When Ca₃ZnAl₃Sn₂ (P31m, no. 157) is calculated with HISS, the density of states within about 0.4 eV of the Fermi level is 0.274 states/eV per atom.
When a neutral W_Nb center (site 4 of 6) in Nb₁₄WRh (Cmmm, no. 65) (32-atom cell) is calculated with r2SCAN+SOC, the density of states within about 0.4 eV of the Fermi level is 1.009 states/eV per atom.
We ran HSEsol+SOC on Sc substituting for Ti (site 2 of 2) in Ti8GaC4 (C2/m) (1 in 16) and found that its density of states within about 0.4 eV of the Fermi level is 0.402 states/eV per atom.
When a neutral Sn vacancy (next to 3 In, 4 Ni and 2 Rh) in RhNi5In3Sn3 (Pmm2) (24-atom cell) is calculated with DFT-r2SCAN, the density of states within about 0.4 eV of the Fermi level is 0.502 states/eV per atom.
When a Sn_Si center in V₃Mn₄Si (R3̄m, no. 166) (1 in 4) is calculated with DFT-PBEsol, the density of states within about 0.4 eV of the Fermi level is 0.627 states/eV per atom, the spin polarisation near the Fermi level is -28.76 %, the net spin moment of the cell is 3.792 μB and the largest spin moment on one atom is 0.568 μB.
When Y₅SiSe₅ (C2/m, no. 12) is calculated with DFT-PBEsol, the density of states within about 0.4 eV of the Fermi level is 0.202 states/eV per atom, the shear modulus (Hill average) is 42.44 GPa, the Young's modulus (Hill average) is 104.8 GPa, the Poisson's ratio (Hill average) is 0.234, the longitudinal speed of sound in a polycrystal is 4.854 km/s and the transverse speed of sound in a polycrystal is 2.859 km/s.
We ran DFT-PBEsol on Pt₂AuCuPd₄ (I4/mmm, no. 139) and found that its density of states within about 0.4 eV of the Fermi level is 1.084 states/eV per atom.
We ran DFT-PBEsol on a neutral Mo_Mn center in MoMnIr₂ (P4/mmm, no. 123) (32-atom cell) and found that its density of states within about 0.4 eV of the Fermi level is 0.692 states/eV per atom, its spin polarisation near the Fermi level is -5.86 %, its net spin moment of the cell is 8.125 μB and its largest spin moment on one atom is 1.797 μB.
When a Fe_Mn center in Sr₃Mn₂O₇ (I4/mmm, no. 139) (1 in 8) is calculated with DFT-PBEsol (remark: not the ground state; doubtful: the moment doesn't fit the electron count, so bands are partly filled on this k-mesh), the density of states within about 0.4 eV of the Fermi level is 0.231 states/eV per atom, the spin polarisation near the Fermi level is 60.20 %, the net spin moment of the cell is 24.78 μB and the largest spin moment on one atom is 2.567 μB.
When Sc₂MnPd₉ (P4/mmm, no. 123) is calculated with DFT-PBEsol, the density of states within about 0.4 eV of the Fermi level is 0.765 states/eV per atom, the spin polarisation near the Fermi level is 6.14 % and the largest spin moment on one atom is 3.789 μB.
When a neutral Cuᵢ center in VPt₂Se₄Te₂ (C2/m, no. 12) (27-atom cell) is calculated with rVV10, the density of states within about 0.4 eV of the Fermi level is 0.487 states/eV per atom, the spin polarisation near the Fermi level is 40.66 %, the net spin moment of the cell is 4.918 μB and the largest spin moment on one atom is 1.547 μB.
When a W_Sc center in ScPtGa (P6̄2m, no. 189) (11.1% W) is calculated with DFT-HSE06, the density of states within about 0.4 eV of the Fermi level is 0.408 states/eV per atom.
We ran HISS on Ca2Pt3CuGa4 (P-4m2) and found that its density of states within about 0.4 eV of the Fermi level is 0.347 states/eV per atom.
When a C_N center (site 3 of 8) in Hf₃Zr₂V₃N₈ (R3m, no. 160) (4.17% C) is calculated with GAM (remark: doubtful: the cells may differ in a second way, such as a distortion that only some of them made, so their differences needn't come from the stated change), the density of states within about 0.4 eV of the Fermi level is 0.418 states/eV per atom, the spin polarisation near the Fermi level is 19.59 %, the net spin moment of the cell is 2.181 μB and the largest spin moment on one atom is 1.520 μB.
When Ta3NbMo4 (P4/mmm) is calculated with r2SCAN+SOC, the density of states within about 0.4 eV of the Fermi level is 0.698 states/eV per atom.
When Mg2FeGa3 (P63/mmc) is calculated with DFT-PBEsol, the density of states within about 0.4 eV of the Fermi level is 0.575 states/eV per atom, the spin polarisation near the Fermi level is -18.17 %, the shear modulus (Hill average) is 44.19 GPa, the Young's modulus (Hill average) is 113.2 GPa, the elastic constant C11 is 133.1 GPa and the elastic constant C12 is 60.57 GPa.
When a neutral Au interstitial in BaCaAu10 (Pmmm) (24-atom cell) is calculated with DFT-HSE06, the density of states within about 0.4 eV of the Fermi level is 0.288 states/eV per atom.
When a Pd_Ni center (next to 12 Ni) in CoNi₇ (Fm3̄m, no. 225) (1 in 28) is calculated with DFT-PBEsol, the density of states within about 0.4 eV of the Fermi level is 1.385 states/eV per atom, the spin polarisation near the Fermi level is -72.55 %, the net spin moment of the cell is 25.04 μB and the largest spin moment on one atom is 1.823 μB.
We ran DFT-PBEsol on a Cu_Zn center in Pt₅PdZn₂ (Pbam, no. 55) (1 in 8) and found that its density of states within about 0.4 eV of the Fermi level is 0.800 states/eV per atom.
When a neutral Mo_Si center (next to 6 Co, 1 Mo and 6 Si) in MoCo₃Si₄ (R3, no. 146) (32-atom cell) is calculated with DFT-PBEsol, the density of states within about 0.4 eV of the Fermi level is 0.771 states/eV per atom.
When Ti4Cu3 (P6/mmm) is calculated with HSEsol, the density of states within about 0.4 eV of the Fermi level is 0.939 states/eV per atom.
When a neutral Vac_Se center (site 2 of 5) in HfPt₄Se₁₀ (P3̄m1, no. 164) (45-atom cell) is calculated with HSE06+D3(BJ), the density of states within about 0.4 eV of the Fermi level is 0.149 states/eV per atom.
We ran DFT-r2SCAN on CaFeSn₃ (I4mm, no. 107) and found that its density of states within about 0.4 eV of the Fermi level is 0.553 states/eV per atom, its spin polarisation near the Fermi level is -37.12 % and its largest spin moment on one atom is 2.238 μB.
We ran SG4 on a neutral Oᵢ center in ScHfPt (Pnma, no. 62) (24-atom cell) and found that its density of states within about 0.4 eV of the Fermi level is 0.678 states/eV per atom.
When ZrAl8B18 (R-3m) (far pair) is calculated with DFT-HSE06, the density of states within about 0.4 eV of the Fermi level is 0.109 states/eV per atom.
When Pd₇BiAs₂ (Fmmm, no. 69) is calculated with rev-vdW-DF2, the density of states within about 0.4 eV of the Fermi level is 0.479 states/eV per atom.
We ran HSEsol on V₆PtIn (Pm3̄, no. 200) and found that its density of states within about 0.4 eV of the Fermi level is 0.721 states/eV per atom.
We ran HSE06+D3(BJ) on ZrReSe₄ (P1̄, no. 2) and found that its density of states within about 0.4 eV of the Fermi level is 0.318 states/eV per atom.
When TaPt₂Se₂S₃Te (Cm, no. 8) is calculated with vdW-DF3-opt1, the density of states within about 0.4 eV of the Fermi level is 0.304 states/eV per atom.
We ran optB88-vdW on TaIr₇ (Fm3̄m, no. 225) and found that its density of states within about 0.4 eV of the Fermi level is 0.741 states/eV per atom.
When a Zr_Pt center in orthorhombic platinum silicide (Pnma, no. 62) (12.5% Zr) is calculated with DFT-r2SCAN, the density of states within about 0.4 eV of the Fermi level is 0.356 states/eV per atom.
When CoNi₃Ge₂Si₂ (Amm2, no. 38) is calculated with GAM, the density of states within about 0.4 eV of the Fermi level is 0.290 states/eV per atom.